{"formula": "Li₉Si₂B₂", "sg": "P3̄m1", "xc": "DFT (PBE)", "volume [Å³/atom]": 13.4}
{"formula": "WSi₂N₄", "sg": "P6₃/mmc", "xc": "r2SCAN meta-GGA", "volume [Å³/atom]": 10.5}
{"formula": "Ba₃MgMn₂O₆", "sg": "C2", "xc": "r2SCAN meta-GGA", "largest atomic moment [μB]": 3.63, "magnetisation [T]": 0.00, "lead of parallel spins over the best other order [meV per magnetic atom]": -81}
{"formula": "Cs₅FeO₄", "sg": "I4̄", "xc": "DFT (PBE)", "volume [Å³/atom]": 34.0}
{"formula": "LaPt₂Si₂", "sg": "P4/nmm", "case": "spin-restricted", "xc": "r2SCAN meta-GGA", "bulk modulus [GPa]": 152}
{"formula": "Cu(OH)F", "sg": "P2₁/c", "xc": "r²SCAN+rVV10", "magnetic moment [μB/atom]": 0.00}
{"formula": "Li₃OCl", "sg": "Pm3̄m", "xc": "HSE06 hybrid DFT", "formation energy [eV/atom]": -1.89}
{"formula": "Rb3Na2Gd5O10", "sg": "P-1", "xc": "r2SCAN meta-GGA", "volume [Å³/atom]": 16.8}